Simulation summary

1. NaAg₂Cu₂Fe₅Se₁₀ (P2): DFT (r2SCAN) density 4.72 g/cm³, energy above competing phases 15 meV/atom, cohesive energy 3.59 eV/atom
2. CaGe2As2 (P-1): DFT (r2SCAN) density 4.52 g/cm³, cohesive energy 3.46 eV/atom, states at Fermi level 0.07 per eV per atom
3. MnFe₃O₂(PO₄)₂ (C2): r2SCAN+U formation energy -2.13 eV per atom
4. YCrNbO₇ (P2/c): r2SCAN+rVV10 volume 14.7 Å³ per atom